r2SCAN ΔSCF on r2SCAN+rVV10 geometries gives a surface Zn atom (bonded to 3 O, and to I of the adsorbate; 1.4 Å below the adsorbate-free surface's top heavy atom) beside the adsorbed product of the step O-H* + SnI4 → O-SnI3* + HI on hydroxylated wurtzite ZnO(0001) (5.6 bridging OH/nm²) (surface coverage 0.92 nm⁻²) (remark: its lab check passed, but had no case like this; the slab has an unscreened polarization field; the product may have lower forms) a final-state term of ΔEB(Zn 2p3/2) relative to the substrate peak of -0.17 eV.